DFT results

| formula | space group | case | method | remark | result |
|---|---|---|---|---|---|
| ordered SnS₀.₁₂₅Te₀.₈₇₅ | Pmmm, No. 47 | - | PET-OMAD-S (machine-learned potential) | - | lowest optical phonon at the zone centre (negative if imaginary) -57.07 cm⁻¹ |
| ordered Ta₀.₅Nb₀.₅N | P6̄m2, No. 187 | - | PET-OMat-S (machine-learned potential) | - | lowest optical phonon at the zone centre (negative if imaginary) 170.3 cm⁻¹ |
| Cs₂FBr | P4/mmm, No. 123 | - | PET-MAD-S 1.6 (machine-learned potential) | - | lowest optical phonon at the zone centre (negative if imaginary) 24.06 cm⁻¹ |
| MnFe₂ | P3̄m1, No. 164 | -4.5% biaxial strain in the (0001) plane, other dimensions held | PET-OMat-S (machine-learned potential) | - | lowest optical phonon at the zone centre (negative if imaginary) 150.5 cm⁻¹ |
| ordered Sc₀.₂₅In₀.₂₅Al₀.₅N | I4̄, No. 82 | -3% biaxial strain in the (001) plane | PBEsol | - | lowest optical phonon at the zone centre (negative if imaginary) 174.0 cm⁻¹; mean electronic relative permittivity 5.981; long-wavelength refractive index (mean over directions) 2.446; birefringence (extraordinary less ordinary index) -0.047 |
| Pt2Si | I4/mmm | +2.4% biaxial strain in the (110) plane | PET-MAD-S 1.6 (machine-learned potential) | doubtful | lowest optical phonon at the zone centre (negative if imaginary) 130.5 cm⁻¹ |
| KGe₂Br₅ | I4/mcm, No. 140 | - | PET-OMat-S (machine-learned potential) | - | lowest optical phonon at the zone centre (negative if imaginary) -88.34 cm⁻¹ |
| ordered AlP₀.₅As₀.₅ | R3m, No. 160 | on the lattice of Ga2PAs | PBEsol | - | lowest optical phonon at the zone centre (negative if imaginary) 83.03 cm⁻¹ |
| YAlO3 | R-3c | - | SevenNet-0+D3(BJ) (machine-learned potential) | - | lowest optical phonon at the zone centre (negative if imaginary) -50.46 cm⁻¹ |
| TaW | Cmmm | +1.5% uniaxial strain along [100] | EAM (force field) | - | lowest optical phonon at the zone centre (negative if imaginary) 103.0 cm⁻¹ |
| ScGa₂AlO₆ | R3, No. 146 | - | PBE | - | lowest optical phonon at the zone centre (negative if imaginary) 172.1 cm⁻¹; mean electronic relative permittivity 4.284; long-wavelength refractive index (mean over directions) 2.070; birefringence (extraordinary less ordinary index) -0.049 |
| antifluorite Mg₂Pb | - | - | r²SCAN | - | lowest optical phonon at the zone centre (negative if imaginary) 176.4 cm⁻¹ |
| ZnSn₅O₆ | Cm, No. 8 | - | MACE-MPA-0+D3(BJ) (machine-learned potential) | - | lowest optical phonon at the zone centre (negative if imaginary) 43.21 cm⁻¹ |
| ordered Si₀.₅Sn₀.₅ | P6₃mc, No. 186 | +0.5% biaxial strain in the (0001) plane | CHGNet 0.3.0 (machine-learned potential) | - | lowest optical phonon at the zone centre (negative if imaginary) 61.31 cm⁻¹ |
| fluorite MgF₂ | Fm3̄m, No. 225 | - | rev-vdW-DF2 | doubtful | lowest optical phonon at the zone centre (negative if imaginary) 269.3 cm⁻¹ |
| Sr₂TiPbO₆ | P4/mmm, No. 123 | - | r²SCAN | - | lowest optical phonon at the zone centre (negative if imaginary) -243.2 cm⁻¹ |
| Fe₂CoPd | P2/m, No. 10 | - | PET-OMat-S (machine-learned potential) | - | lowest optical phonon at the zone centre (negative if imaginary) 88.32 cm⁻¹ |
| Al4As3Sb | R3m | +2% biaxial strain in the (0001) plane | PBE | - | lowest optical phonon at the zone centre (negative if imaginary) 49.13 cm⁻¹ |
| LiPtCd₂ | Fm3̄m, No. 225 | - | PBE | - | lowest optical phonon at the zone centre (negative if imaginary) 116.3 cm⁻¹ |
| LaBiAl2O6 | P4/mmm | - | MACE-MPA-0 (machine-learned potential) | - | lowest optical phonon at the zone centre (negative if imaginary) -164.2 cm⁻¹ |
| In₂B₂P₃Sb | Cmm2, No. 35 | - | PET-OMAD-S (machine-learned potential) | - | lowest optical phonon at the zone centre (negative if imaginary) 36.57 cm⁻¹ |
| Pb₂BiTaO₆ | Amm2, No. 38 | - | SevenNet-0 (machine-learned potential) | - | lowest optical phonon at the zone centre (negative if imaginary) 30.71 cm⁻¹ |
| SrCd₂As₂ | P3̄m1, No. 164 | +2.4% biaxial strain in the (0001) plane, other dimensions held | PET-MAD-S 1.6 (machine-learned potential) | - | lowest optical phonon at the zone centre (negative if imaginary) 58.51 cm⁻¹ |
| Ga₃AlNSb₃ | P3m1, No. 156 | - | SevenNet-l3i5 (machine-learned potential) | - | lowest optical phonon at the zone centre (negative if imaginary) -160.5 cm⁻¹ |